Compound, Symmetry, System, Theory, Remark, Mean electron effective mass [m_e]
C12H10Cl2ZnN2O4, "P-1, #2", same cell size and shape as C12H10Cl2HgN2O4, DFT (LDA), doubtful, 5.49
Zn2PbO3, "Immm, #71", -, DFT-r2SCAN, -, 0.86
N3Cl, "Cmc21, #36", at 1 gigapascals, vdW-DF, -, 1.64
LiH3O2, "C2/m, #12", (001)-plane biaxial strain: -0.75%, rev-vdW-DF2, -, 0.56
wurtzite MgTe, -, sheared by +5.4% between the [1-100] and [11-20] axes, DFT-PBEsol, -, 0.17
As2S3, "P-1, #2", -, r²SCAN+D3(BJ), doubtful, 0.89
Hf3Pb2CaO9, "Cmmm, #65", at 4.5 gigapascals, DFT-PBEsol, -, 0.55
HgBH5, C2/c, -, DFT-PBEsol, -, 0.32
YLaO2Te, "I4mm, #107", (001)-plane biaxial strain: -2.4%, r²SCAN+rVV10, -, 4.24
Mg3HgSe3Te, "P3m1, #156", -, DFT-r2SCAN, -, 0.14
Cu3K2RbP2, "R-3m, #166", [11-20] axis strained uniaxially by +0.75%, DFT (LDA), doubtful, 0.42
Rb2K2CdBi2, R-3m, -, DFT-PBEsol, -, 0.17